{"formula": "Pd(111) (Fm-3m)/MgWO4(010) (P2/c) junction", "xc": "r2SCAN+rVV10", "remark": "this method failed a lab check: work of separation", "work per unit area to separate the interface into two free surfaces [J/m2]": 0.871}
{"formula": "Au(111) (Fm-3m)/K3OI(100) (Pm-3m) junction", "xc": "r2SCAN+rVV10", "remark": "this method failed a lab check: work of separation", "work per unit area to separate the interface into two free surfaces [J/m2]": 0.929}
{"formula": "Li(110) (Im-3m)/Ti3AlN(110) (Pm-3m) junction, coincidence cell 4", "xc": "r2SCAN+rVV10", "work per unit area to separate the interface into two free surfaces [J/m2]": 2.14, "shortest interatomic distance across the interface [Å]": 1.95, "contact potential across the interface [eV]": -0.512}
{"formula": "ScAl3(100) (Pm-3m)/NiGe(001) (Pnma) junction", "xc": "r2SCAN+rVV10", "work per unit area to separate the interface into two free surfaces [J/m2]": 2.54, "shortest interatomic distance across the interface [Å]": 2.42, "contact potential across the interface [eV]": -0.909}
{"formula": "TmNiSb(110) (F-43m)/CuNbO3(110) (C2/m) junction", "xc": "r2SCAN+rVV10", "work per unit area to separate the interface into two free surfaces [J/m2]": 1.51, "shortest interatomic distance across the interface [Å]": 1.89, "interface dipole potential step ΔV [eV]": -1.42}
{"formula": "Rh(001) on LiGaO2(010) (β-NaFeO2 structure)", "xc": "r2SCAN+rVV10", "remark": "this method failed a lab check: a work of adhesion's change between two substrates", "reversible work per unit area to separate the interface into two free surfaces [J/m2]": 1.91, "W_adh (upper limit 2 × metal surface energy) [J/m2]": 1.91, "wetting angle θ [deg]": 112}
{"formula": "SrWO4(001) (I41/a)/TiO2(112) (I41/amd) junction", "xc": "r2SCAN+rVV10", "work per unit area to separate the interface into two free surfaces [J/m2]": 1.31, "shortest interatomic distance across the interface [Å]": 2.19, "interface dipole potential step ΔV [eV]": -1.26}
{"formula": "FePd(001) (P4/mmm)/LaPd3(100) (Pm-3m) junction", "xc": "r2SCAN+rVV10", "work per unit area to separate the interface into two free surfaces [J/m2]": 4.27, "shortest interatomic distance across the interface [Å]": 2.56, "contact potential across the interface [eV]": -0.175}
{"formula": "MoO3(100) (Pnma)/Gd3NbO7(010) (Cmcm) junction", "xc": "r2SCAN+rVV10", "work per unit area to separate the interface into two free surfaces [J/m2]": 1.08, "shortest interatomic distance across the interface [Å]": 1.82, "interface dipole potential step ΔV [eV]": 1.45}
{"formula": "Cu2CdGeSe4(001) (I-42m)/InP(100) (F-43m) junction", "xc": "r2SCAN+rVV10", "work per unit area to separate the interface into two free surfaces [J/m2]": 1.33, "shortest interatomic distance across the interface [Å]": 2.24, "interface dipole potential step ΔV [eV]": -0.305}
{"formula": "Mg2SiO4(100) (Pnma)/ZrSiO4(110) (I41/amd) junction", "xc": "r2SCAN+rVV10", "work per unit area to separate the interface into two free surfaces [J/m2]": 0.706, "shortest interatomic distance across the interface [Å]": 1.97, "interface dipole potential step ΔV [eV]": -0.137}
{"formula": "MoSe2(0001) (P63/mmc)/BN(0001) (P63/mmc) junction", "xc": "r2SCAN+rVV10", "work per unit area to separate the interface into two free surfaces [J/m2]": 0.349, "shortest interatomic distance across the interface [Å]": 3.48, "interface dipole potential step ΔV [eV]": 0.236}
{"formula": "MoTe2(001) (P21/m)/ZnGeN2(100) (Pna21) junction", "xc": "r2SCAN+rVV10", "remark": "this method failed a lab check: work of separation", "work per unit area to separate the interface into two free surfaces [J/m2]": 0.489}
{"formula": "Hf2Si(001) (I4/mcm)/SrTl(100) (Pm-3m) junction", "xc": "r2SCAN+rVV10", "work per unit area to separate the interface into two free surfaces [J/m2]": 2.61, "shortest interatomic distance across the interface [Å]": 2.97, "contact potential across the interface [eV]": 0.531}
{"formula": "Pnma LaAsTe(001) on P63/mmc MoSe2(0001)", "xc": "r2SCAN+rVV10", "work per unit area to separate the interface into two free surfaces [J/m2]": 0.432, "shortest interatomic distance across the interface [Å]": 3.30, "interface dipole potential step ΔV [eV]": -0.249}
{"formula": "Ba2TiSi2O8(100) (P4bm)/WSe2(0001) (P63/mmc) junction", "xc": "r2SCAN+rVV10", "work per unit area to separate the interface into two free surfaces [J/m2]": 0.273, "shortest interatomic distance across the interface [Å]": 2.96, "interface dipole potential step ΔV [eV]": -0.356}
{"formula": "P-62m NaO(10-10) on Fm-3m SrO(100)", "xc": "r2SCAN+rVV10", "work per unit area to separate the interface into two free surfaces [J/m2]": 0.991, "shortest interatomic distance across the interface [Å]": 2.27, "interface dipole potential step ΔV [eV]": -0.634}
{"formula": "Pm-3m LaZn(110) on F-43m LuNiSb(110)", "xc": "r2SCAN+rVV10", "remark": "this method failed a lab check: work of separation", "work per unit area to separate the interface into two free surfaces [J/m2]": 1.97}
{"formula": "PbTi3O7(001) (P21/m)/CaF2(111) (Fm-3m) junction", "xc": "r2SCAN+rVV10", "work per unit area to separate the interface into two free surfaces [J/m2]": 1.13, "shortest interatomic distance across the interface [Å]": 2.02, "interface dipole potential step ΔV [eV]": 0.894}
{"formula": "TiN(100) (Fm-3m)/RbI(100) (Fm-3m) junction", "xc": "r2SCAN+rVV10", "remark": "this method failed a lab check: work of separation", "work per unit area to separate the interface into two free surfaces [J/m2]": 0.328}
{"formula": "MgB2(0001) (P6/mmm)/TiO2(112) (I41/amd) junction", "xc": "r2SCAN+rVV10", "remark": "this method failed a lab check: work of separation", "work per unit area to separate the interface into two free surfaces [J/m2]": 1.75}
{"formula": "BaCu2O2(001) (I41/amd)/Sr2Ta2O7(010) (Cmcm) junction", "xc": "r2SCAN+rVV10", "work per unit area to separate the interface into two free surfaces [J/m2]": 0.979, "shortest interatomic distance across the interface [Å]": 1.91, "interface dipole potential step ΔV [eV]": -0.168}
{"formula": "CaGa4O7(20-1) (C2/c)/BN(0001) (P63/mmc) junction", "xc": "r2SCAN+rVV10", "work per unit area to separate the interface into two free surfaces [J/m2]": 0.183, "shortest interatomic distance across the interface [Å]": 1.56, "interface dipole potential step ΔV [eV]": -0.153}
{"formula": "Fm-3m GeTe(110) on Pmc21 ScAlN2(010) [wurtzite (10-10)]", "xc": "r2SCAN+rVV10", "work per unit area to separate the interface into two free surfaces [J/m2]": 1.59, "shortest interatomic distance across the interface [Å]": 1.93, "interface dipole potential step ΔV [eV]": 2.31}